First-principles data

HSE06@PBE run on AlBN2 in Pmma finished: calculated smallest direct gap = 4.017 eV